Calculations on diffusion of the Si self-interstitial along the coincidence interface of Si-terminated CoSi2(111) with bcc Ta(110) (matched at 5:8 surface cells, rotated by 24.7°, Ta strained by 0.5% and -1.5%) with r2SCAN meta-GGA (remark: this method missed its lab check; an idealized interface; metastable, as the host can rebuild around the defect; the defect's lowest form includes an antisite, and might come apart) yield a segregation energy referenced to the identical defect in bulk CoSi$_2$ (negative values favor segregation) of 0.01 eV.